Simulation summary

* gaseous MoOCl(NMe2), name: chloro(dimethylamido)oxomolybdenum: binary-encounter-Bethe (BEB) theory on G0W0 levels//ωB97X-D3(BJ) (remark: not checked against measurements; a ground state's spin is unsure) 50 eV total electron ionisation (EI) cross-section 17.4 Å², 70 eV total electron ionisation (EI) cross-section 18.4 Å², 100 eV total electron ionisation (EI) cross-section 18.0 Å², 200 eV total electron ionisation (EI) cross-section 14.4 Å², 500 eV total electron ionisation (EI) cross-section 8.55 Å², 1000 eV total electron ionisation (EI) cross-section 5.20 Å²
* gaseous Cu(dmap)2, name: bis(1-dimethylamino-2-propoxo)copper: binary-encounter-Bethe (BEB) theory on G0W0 levels//ωB97X-D3(BJ) (remark: not checked against measurements) 50 eV total electron ionisation (EI) cross-section 37.1 Å², 70 eV total electron ionisation (EI) cross-section 40.2 Å², 100 eV total electron ionisation (EI) cross-section 40.2 Å², 200 eV total electron ionisation (EI) cross-section 33.4 Å², 500 eV total electron ionisation (EI) cross-section 20.6 Å², 1000 eV total electron ionisation (EI) cross-section 12.7 Å²
* gaseous Ru(CO)2, name: dicarbonylruthenium: binary-encounter-Bethe (BEB) theory on G0W0 levels//ωB97X-D3(BJ) (remark: not checked against measurements) 50 eV total electron ionisation (EI) cross-section 12.6 Å², 70 eV total electron ionisation (EI) cross-section 13.4 Å², 100 eV total electron ionisation (EI) cross-section 13.3 Å², 200 eV total electron ionisation (EI) cross-section 11.0 Å², 500 eV total electron ionisation (EI) cross-section 6.69 Å², 1000 eV total electron ionisation (EI) cross-section 4.12 Å²
* gaseous SiMe2(NHtBu), name: (tert-butylamido)dimethylsilicon: binary-encounter-Bethe (BEB) theory on G0W0 levels//ωB97X-D3(BJ) (remark: not checked against measurements) 50 eV total electron ionisation (EI) cross-section 23.6 Å², 70 eV total electron ionisation (EI) cross-section 24.7 Å², 100 eV total electron ionisation (EI) cross-section 23.7 Å², 200 eV total electron ionisation (EI) cross-section 18.4 Å², 500 eV total electron ionisation (EI) cross-section 10.6 Å², 1000 eV total electron ionisation (EI) cross-section 6.38 Å²
* gaseous IrCp(CO)(NMe3), name: carbonyl(cyclopentadienyl)(trimethylamine)iridium: binary-encounter-Bethe (BEB) theory on G0W0 levels//ωB97X-D3(BJ) (remark: not checked against measurements) 50 eV total electron ionisation (EI) cross-section 34.8 Å², 70 eV total electron ionisation (EI) cross-section 36.4 Å², 100 eV total electron ionisation (EI) cross-section 35.2 Å², 200 eV total electron ionisation (EI) cross-section 27.9 Å², 500 eV total electron ionisation (EI) cross-section 16.3 Å², 1000 eV total electron ionisation (EI) cross-section 9.90 Å²
* gaseous Ru(Me-amd), name: (N,N'-dimethylacetamidinato)ruthenium: binary-encounter-Bethe (BEB) theory on G0W0 levels//ωB97X-D3(BJ) (remark: not checked against measurements; a ground state's spin is unsure) 50 eV total electron ionisation (EI) cross-section 24.4 Å², 70 eV total electron ionisation (EI) cross-section 25.3 Å², 100 eV total electron ionisation (EI) cross-section 24.5 Å², 200 eV total electron ionisation (EI) cross-section 19.3 Å², 500 eV total electron ionisation (EI) cross-section 11.3 Å², 1000 eV total electron ionisation (EI) cross-section 6.87 Å²
* gaseous Ru(PhEt)(dmbd), name: (2,3-dimethylbutadiene)(ethylbenzene)ruthenium: binary-encounter-Bethe (BEB) theory on G0W0 levels//ωB97X-D3(BJ) (remark: not checked against measurements) 50 eV total electron ionisation (EI) cross-section 44.1 Å², 70 eV total electron ionisation (EI) cross-section 45.9 Å², 100 eV total electron ionisation (EI) cross-section 44.1 Å², 200 eV total electron ionisation (EI) cross-section 34.6 Å², 500 eV total electron ionisation (EI) cross-section 20.1 Å², 1000 eV total electron ionisation (EI) cross-section 12.1 Å²
* gaseous Sb(NMe2)3, name: tris(dimethylamido)antimony: binary-encounter-Bethe (BEB) theory on G0W0 levels//ωB97X-D3(BJ) (remark: not checked against measurements) 50 eV total electron ionisation (EI) cross-section 30.0 Å², 70 eV total electron ionisation (EI) cross-section 31.3 Å², 100 eV total electron ionisation (EI) cross-section 30.1 Å², 200 eV total electron ionisation (EI) cross-section 23.5 Å², 500 eV total electron ionisation (EI) cross-section 13.6 Å², 1000 eV total electron ionisation (EI) cross-section 8.21 Å²